First-principles data

Crystal  Space group  System  Theory  Result
RbGaRu2O6  P21/m  no spin  r2SCAN+rVV10  mass density 5.02 g/cm3; atomisation energy per atom 4.88 eV per atom; Fermi-level density of states 0.844 per eV per atom
VCrB$_{2}$  Amm2, orthorhombic  -  r²SCAN  mass density 6.03 g/cm3; energy relative to competing phases 1 meV/atom; atomisation energy per atom 5.80 eV per atom; Fermi-level density of states 0.55 per eV per atom
KNbWO$_{6}$  Pmn2$_{1}$, orthorhombic  -  r²SCAN  mass density 5.56 g/cm3; energy relative to competing phases 37 meV/atom; atomisation energy per atom 6.15 eV per atom
NaScF$_{4}$  I4$_{1}$/a, tetragonal  -  r²SCAN  mass density 3.38 g/cm3; atomisation energy per atom 5.25 eV per atom
LiOCN  R3m, rhombohedral  -  r²SCAN  mass density 1.89 g/cm3; energy relative to competing phases 102 meV/atom; atomisation energy per atom 5.27 eV per atom
LuCoC$_{2}$  Amm2, orthorhombic  -  GGA-PBE  mass density 9.33 g/cm3; energy relative to competing phases -69 meV/atom; atomisation energy per atom 6.55 eV per atom; Fermi-level density of states 0.42 per eV per atom
MnFeSn$_{4}$  P4/m, tetragonal  -  r²SCAN  mass density 8.00 g/cm3; energy relative to competing phases 92 meV/atom; atomisation energy per atom 3.41 eV per atom; Fermi-level density of states 0.44 per eV per atom
CaFe$_{3}$O$_{5}$  C2/m, monoclinic  -  r²SCAN  mass density 4.68 g/cm3; atomisation energy per atom 5.29 eV per atom; Fermi-level density of states 0.386 per eV per atom